formula & symmetry & case & theory & remark & result \\
\hline
tetragonal calcium iridium gallium nitride Ca$_{2}$IrGaN & P4/mmm & - & vdW-DF-cx & - & ΔH$_{f}$ -0.74 eV/atom \\
monoclinic Rb$_{2}$Na$_{4}$Ag$_{2}$SO$_{3}$ & Pm & - & r2SCAN & doubtful: the cell and its end members may not have kept one structure & mixing energy relative to RbNa$_{2}$AgO$_{2}$ and RbNa$_{2}$AgS$_{2}$ in the Pnnm structure 17.63 meV per atom \\
orthorhombic Sc$_{4}$Se$_{5}$S & Fdd2 & - & r2SCAN & - & polycrystalline longitudinal sound velocity 4.889 km s⁻¹; polycrystalline shear wave velocity 2.923 km s⁻¹; elastic Debye temperature θ$_{D}$ 335.1 K \\
hexagonal Ru$_{3}$Zn intermetallic & P$\bar{6}$m2 & +2% biaxial strain in the (10-10) plane & PBEsol & - & atomic volume 13.8 Å³ per atom \\
tetragonal aluminum lanthanum indium silicide Al$_{2}$LaInSi & I4mm & - & optB88-vdW & - & ΔH$_{f}$ -0.30 eV/atom \\
tetragonal MoNi$_{6}$Al intermetallic & P4/mmm & - & EAM (force field) & - & C$_{44}$ 85.83 GPa; isotropic Poisson ratio (VRH) 0.361; polycrystalline longitudinal sound velocity 4.700 km s⁻¹; polycrystalline shear wave velocity 2.191 km s⁻¹; elastic Debye temperature θ$_{D}$ 321.4 K \\
tetragonal silver bismuth tungstate & I$\bar{4}$ & - & HSE06+BSE & - & binding energy of the first direct exciton 0.499 eV; E$_{X}$ (lowest bright state) 3.473 eV; refractive index at 589 nm including excitonic effects 2.339 \\
tetragonal HfTiWPd intermetallic & P4mm & - & SevenNet-0 (machine-learned potential) & - & Voigt–Reuss–Hill shear modulus 18.54 GPa; VRH Young's modulus 53.63 GPa; C$_{11}$ 192.8 GPa; C$_{12}$ 158.4 GPa; C$_{13}$ 158.9 GPa; C$_{33}$ 173.6 GPa \\
monoclinic RbTlPdF$_{3}$Br & Pm & -2% biaxial strain in the (001) plane & HSE06 & - & theoretical minimum direct band gap 2.844 eV \\
hexagonal SiGe & P6$_{3}$mc & +0.5% biaxial strain in the (10-10) plane & HSE06 & - & atomic volume 21.5 Å³ per atom \\
monoclinic zirconium palladium platinum silicide Zr$_{4}$PdPtSi$_{4}$ & C2/m & - & AM05 & - & DOS near E$_{F}$ (about ±0.4 eV) 0.574 states/eV per atom \\
tetragonal silicon disulfide & - & -0.8% biaxial strain in the (001) plane & r2SCAN & - & total energy per atom referenced to zero strain 0.282 meV per atom; average in-plane stress (tensile positive) -0.213 GPa \\